Simulation summary

ditantalum silicide [I4/mcm], unsupported 0.78-nm-thick nanosheet with (101) faces, made, 12 atomic layers thick, Ta surface and Si subsurface layers on each side, 0.34 Å apart before relaxation by PBEsol on rescaled r²SCAN geometries (remark: not checked against measurements) → per-atom excess energy E_exc vs. bulk (0 K) 0.722 eV atom⁻¹, energy relative to bulk, normalised to the nominal surface area (T = 0 K) 2.85 J/m²
tantalum nitride [P-62m], palladium impurity atoms dissolved, rich limits from the elemental reference phases or the onset of spontaneous vacancy formation, neglecting secondary compound phases by r2SCAN meta-GGA (remark: not checked against measurements; may not be converged with the cell's size; this route is in doubt) → equilibrium E_a for interstitial diffusion from the ground-state site, Ta-rich 7.14 eV, equilibrium E_a for interstitial diffusion from the ground-state site, N-rich 9.84 eV
zinc-blende GaAs [F-43m], Au on Ga's site, net spin 2 μB at charge 0 and 1 μB at charge -1 by r2SCAN meta-GGA (remark: the spin is unsure; from an extrapolated curve; such barriers missed their lab check, and real ones can be far lower) → classical electron-capture energy barrier from the crossing of the configuration-coordinate curves, initial charge 0 0.86 eV, height of the crossing point above the initial-state minimum in the configuration coordinate diagram, hole capture at q = -1 0.18 eV
gaseous SiH2=NH, name: silanimine by binary-encounter-Bethe (BEB) theory on Hartree-Fock orbitals with an ωB97M-V threshold (remark: not checked against measurements) → electron-impact ionization rate constant (Maxwellian EEDF, T_e = 3 eV) 1.7e-15 m³/s
amorphous 3:2:1 indium-gallium-zinc oxide, Ga atom (with a share of the trapped electrons; neighbours O at 1.88, 1.89 and 1.98 Å; nearest metal Ga at 2.60 Å; 1.68 Å from the defect) at an O vacancy (charge 0; the missing O was bonded to 1 In and 2 Ga; nearest metals Ga at 1.5 Å, Ga at 1.7 Å, In at 2.7 Å, Ga at 3.3 Å and Zn at 3.6 Å) by r2SCAN meta-GGA (remark: not checked against measurements; a learned potential made the glass; with the core hole its sign may differ) → initial-state Ga 1s binding energy relative to the average for gallium in the defect-free film 0.16 eV, defect-induced initial-state shift in the Ga 1s binding energy of the same atom 0.11 eV
amorphous 5:1:6 indium-gallium-zinc oxide, O atom (bonded to 1 In and 3 Zn; 2.63 Å from the defect) at an O vacancy with one H 2.1 Å away (charge -1; as H on metal; the missing O was bonded to 2 In and 2 Zn; the metals nearest to the vacant site are In at 1.4 Å, Zn at 2.2 Å, Zn at 2.6 Å, Zn at 2.7 Å and In at 2.7 Å) by LAK on r²SCAN geometries (remark: such values missed their lab check; a learned potential made the glass; the structure isn't a minimum in HSE06; it may ionize in a larger cell; metals trap two of the electrons, and in HSE06 such forms are almost never as stable as charge +1) → ¹⁷O quadrupole coupling C_Q (eQV_zz/h) -1.27 MHz
clean Ge(111)-(2×2) with adatoms, reaction SiH3CH3(g) → SiH3* + CH3* (dissociative adsorption; SiH3 goes to the Ge rest atom and CH3 to the Ge adatom) at an adatom and the nearest rest atom (bare Ge and bare Ge), cell cross-section 1.66 nm² parallel to the surface by transition-state theory on HSE06-D3(BJ)//r²SCAN+rVV10 (remark: r2SCAN+rVV10 missed its lab check on barriers) → log10(rate/s⁻¹) per free site from the gas at 1 Torr, 300 °C -9.2, log10(rate/s⁻¹) per free site from the gas at 1 Torr, 400 °C -7.6, log10(rate/s⁻¹) per free site from the gas at 1 Torr, 500 °C -6.4, lg(k/s⁻¹), adsorbed state → TS, at 300 °C -3.2, lg(k/s⁻¹), adsorbed state → TS, at 400 °C -1.1, lg(k/s⁻¹), adsorbed state → TS, at 500 °C 0.4
hydroxyl-covered β-Ga₂O₃(010) surface bearing 5.8 terminal and 5.8 bridging OH groups nm⁻², reaction O-H* + GaI3 → O-GaI2* + HI (first ligand exchange), cell cross-section 1.37 nm² parallel to the surface by RPBE//r²SCAN+rVV10 (remark: not checked against measurements) → adsorption energy prior to reaction, negative for binding 0.33 eV, E(separated products) − E(separated reactants) 0.18 eV, reaction energy from separated reactants to adsorbed products, before desorption 0.68 eV, E_des (product) -0.51 eV
quartz (silica) [P3₂21], sulfur-sulfur pair (S(O)–S(O)), charge +1, spin 1/2, about C2 symmetry, nucleus: Si with 3 O at 1.59 to 1.60 Å and 1 S at 2.15 Å, 2.15 Å from the atom with the most spin, mean of 2 alike by PBEsol on HSE06 geometries → Voronoi spin population of the atom 0.014 electrons
Si dangling bond (backed by two C and one N) with B substituted for the Si, near the interface of nitrided SiO2 on 4H-SiC(11-20), 0.7 Å from interface 2, 4H-SiC side by r2SCAN meta-GGA (remark: one site in one model; not checked against measurements) → passivation reaction energy (negative if exothermic) exchanging atoms with α-rhombohedral B and Si (Fermi level at mid-gap of 4H-SiC) -0.13 eV
amorphous 2:3:1 indium-gallium-zinc oxide, Ga atom (bonded to 5 O; 3.62 Å from the defect) (the lower in coupling of 2 such) at an O vacancy (charge 0; the missing O was bonded to 1 In and 2 Ga; nearest metals In at 1.3 Å, Ga at 1.8 Å, Ga at 2.4 Å, In at 3.3 Å and Zn at 3.5 Å) by HSE06 on r²SCAN geometries (remark: such values missed their lab check; a learned potential made the glass) → ⁷¹Ga NMR quadrupolar coupling parameter C_Q -11.1 MHz
gallium nitride, calcium-scandium pair (Ca(Ga)–Sc(Ga)), charge 0, spin 1/2, about C1 symmetry, nucleus: Ga with 4 N at 1.92 to 1.96 Å, 1.96 Å from the atom with the most spin, the lower in isotropic coupling's size of 2 such by HSE06 hybrid DFT → ⁶⁹Ga nuclear quadrupole coupling eQV_zz/h 22.3 MHz, η_Q 0.28, Voronoi spin population of the atom -0.008 electrons, integrated s spin density inside the atomic PAW sphere -0.005 electrons, p-projected spin magnetization within the atom's PAW sphere -0.012 electrons, d-projected spin magnetization within the atom's PAW sphere 0.008 electrons
cobalt [P6₃/mmc], [0001] tensile deformation with full transverse and shear relaxation by r2SCAN meta-GGA (remark: past the first instability in PBEsol) → σ_true at 37.5% tensile strain 37.1 GPa
indium phosphide [F-43m], Si_P at the In core of the 90° Shockley partial dislocation, Burgers vector 1/6⟨112⟩, line along ⟨110⟩, glide plane (111), core structure: glide set, with the double-period reconstruction, one defect per 16.7 Å of line by r2SCAN meta-GGA (remark: not checked against measurements) → Fermi level above the bulk VBM at which the defect in the bulk changes between charge states 0 and -1 0.08 eV
monoclinic HfO2 [P21/c], N on O's site next to interstitial Cu, charge 0, on the O site with 4 Hf at 2.14 to 2.25 Å, atom: Hf with 6 O at 2.08 to 2.33 Å, 1 N at 2.17 Å and 1 Cu at 2.56 Å, 2.2 Å from the defect by r²SCAN ΔSCF (remark: such values missed their lab check, which had only other elements; the frozen core may make Hf's shifts 10 to 20% too large) → Hf 4f core-electron binding energy shift (ΔCEBE) relative to the pristine lattice -0.51 eV, Hf 4f initial-state CLS vs. defect-free bulk -0.32 eV, final-state relaxation contribution to the Hf 4f BE shift from the perfect-lattice value -0.19 eV
tungsten [Im-3m], Cl randomly substituted for W, concentration of 6.0 per 100 host sites, no thermal vibrations, isotropic average by LDA + Kubo-Greenwood on PBEsol geometries (remark: spin-orbit coupling, which is left out, would probably raise it; many defects may have changed form on relaxing) → ρ_0 63.9 uOhm cm, residual resistivity per unit defect concentration 11 μΩ cm per % of sites
ditungsten carbide [P-31m], vacancy-mediated migration of rhodium, substitutional on the W site, paired with V_W by r2SCAN meta-GGA (remark: not checked against measurements; activation energies built on it missed their lab check) → migration energy along [001] 3.06 eV, upper bound on the migration barrier for three-dimensional diffusion 3.32 eV, maximum saddle-point energy of the dopant-moving jumps, with the lowest dopant–vacancy pair as zero 1.89 eV
clean C54-TiSi₂(001) slab, Ti atom (bonded to 4 F, and to 2 Si of the surface) of intact adsorbed TiF4, adsorption density 0.64 nm⁻² by RPBE ΔSCF on r²SCAN+rVV10 geometries (remark: its lab check passed, but had no case like this; the thin slab distorts; the surface is metastable, as it has a lower form; its calibration, in a metal, may not carry over; less sure for a transition metal in a compound) → BE(Ti 2p3/2) relative to the Fermi edge with single-line experimental calibration 455.57 eV
gas-phase ligand exchange Ir(EtCp)(cod) + AlH3 → IrH(cod) + AlH2(EtCp), cod: 1,5-cyclooctadiene by PW6B95-D3(BJ) on a saddle from the learned potential OrbMol-v2 (remark: not checked against measurements; DFT didn't confirm this saddle) → TS electronic energy relative to the isolated reactants (singlet surface, step 2 of 2) -82.9 kJ/mol
initially unpassivated niobium (110) surface with fluorine adsorbed to an areal density of 6.5 atoms/nm², simulation cell with a 0.92 nm² cross-section parallel to the surface by r²SCAN+rVV10 → average Bader charge, before surface modification, on surface Nb atoms that receive 1 added F -0.10 e, mean Bader charge of surface Nb bonded to 1 added F, after modification 0.20 e, ⟨d(Nb–Nb)⟩ of the intact back bonds before modification for surface Nb bonded to 1 of the added F atoms 2.827 Å, mean bond distance from surface Nb carrying 1 added F to its back-bonded Nb neighbors, intact bonds, after modification 2.835 Å
clean α-Al₂O₃(0001), surface Al atom (bonded to 3 O, and to Cl of the adsorbate; 0.5 Å above the adsorbate-free surface's top heavy atom) beside the adsorbed product of the step BCl3 → BCl2* + Cl*, adsorption density 0.73 nm⁻² by r²SCAN ΔSCF on r²SCAN+rVV10 geometries (remark: its lab check passed, but had no case like this; its calibration, in a metal, may not carry over; the product may have lower forms) → binding energy E_b of the aluminum 2p3/2 level with respect to the vacuum level of the surface without adsorbates (calibrated to one measured line) 78.09 eV
the gas-phase reaction RuCp2 + Si(OH)(OSiH3)3 → RuCp(OH) + Si(OSiH3)3(cyclo[CHCHCHCHCH]), second reactant: a molecular model of a lone silanol; surface modeled: silica by ωB97X-D3(BJ) → entropy of reaction at 298 K and 1 bar 24.4 J/(mol K), ΔZPE_rxn -3.9 kJ/mol
amorphous In-Zn oxide (In:Zn = 2:1), In atom (bonded to 5 O; 2.38 Å from the defect) at an O vacancy (charge +2; the missing O was bonded to 4 In and 1 Zn; nearest metals In at 2.3 Å, In at 2.3 Å, Zn at 2.4 Å, In at 2.4 Å and In at 2.5 Å) by LAK on r²SCAN geometries (remark: such values missed their lab check, which had only other elements; a learned potential made the glass) → ¹¹⁵In NQCC (C_Q) 205 MHz
β-Si3N4(0001) with 6.0 Si-H and 6.0 NH per nm², surface Si atom (bonded to 3 N, and to O of the adsorbate; 0.1 Å below the adsorbate-free surface's top heavy atom) beside reacted O3 (split into OH (with H from the slab, on Si), O (on Si) and O (on N)), adsorption density 0.67 nm⁻² by r²SCAN+rVV10 (remark: other products may be lower) → Si-N bond length (min) 1.71 Å, largest bond length d(Si–N) 1.80 Å, r(Si_surf–O_ads) 1.62 Å